First-principles data

When Fe2Zn3Ge in P63/mmc is calculated with rev-vdW-DF2, the computed band gap is 0.00 eV.

We ran LDA+U on sodium manganese dioxide in P-1, #2 and found that its net moment is 0.00 μB per atom.

When Fe7GaAl4 in P-3m1 is calculated with MACE-MPA-0 (machine-learned potential), the energy of formation is -0.25 eV per atom.

When CoRh4Si2 in R-3m, #166 is calculated with PBEsol (remark: without LO-TO splitting), the top optical phonon is 331 cm⁻¹.

We ran r2SCAN on cesium hexafluoroiodate(V) in R-3m, #166 and found that its volume is 19.8 Å³ per atom.

When NiNb5 in Cmmm, #65 is calculated with SOGGA, the density of states within about 0.2 eV of the Fermi level is 1.018 states/eV per atom.

We ran r2SCAN on RuTi3 in Fm-3m, #225 (external pressure of 7.5 GPa) and found that its net moment is 0.69 μB per atom.

We ran LDA on B2 RuAl in Pm-3m (+1.6% biaxial strain in the (110) plane, other dimensions held) and found that its density of states within about 0.2 eV of the Fermi level is 0.788 states/eV per atom, its mean Fermi velocity is 5.605 10⁵ m/s, its energy relative to the unstrained cell is 10.81 meV/atom and its mean in-plane stress, positive in tension is 8.105 GPa.

We ran PBEsol on OsIn3 in P42/mnm and found that its lowest optical phonon at the zone centre (negative if imaginary) is 48.58 cm⁻¹.

When Nb4Mn2Ir4NiPtAl4 in I-42m is calculated with MACE-MPA-0 (machine-learned potential), the lowest optical phonon at the zone centre (negative if imaginary) is 38.87 cm⁻¹.

We ran r²SCAN-L on bismuth oxytelluride in I4/mmm, #139 (strained +1.5% in shear between [100] and [001]) (remark: doubtful: the gap is so narrow that the bands may be crossed or inverted) and found that its computed smallest direct gap is 1.246 eV.

When LaBa2SbO6 in P4/mmm, #123 is calculated with LDA (remark: doubtful: it includes the strain energy of another functional's geometry), the energy of formation is -2.67 eV per atom.

We ran PBEsol on RbTl2AsF6 in Fm-3m, #225 (remark: without LO-TO splitting) and found that its top optical phonon is 489 cm⁻¹.

We ran PBEsol on CaLu3Se4 in Cmmm (on the lattice of CaLa3Se4) and found that its density of states within about 0.2 eV of the Fermi level is 0.549 states/eV per atom, its shear modulus (Hill average) is 16.02 GPa, its Young's modulus (Hill average) is 39.66 GPa, its Poisson's ratio (Hill average) is 0.237, its longitudinal speed of sound in a polycrystal is 2.611 km/s and its transverse speed of sound in a polycrystal is 1.532 km/s.

When Al2Cu3AgPt2 in R3m, #160 is calculated with r2SCAN, the density of states within about 0.2 eV of the Fermi level is 0.278 states/eV per atom.

When In2Y6N in Fm-3m, #225 is calculated with MACE-MPA-0 (machine-learned potential), the bulk modulus is 61 GPa.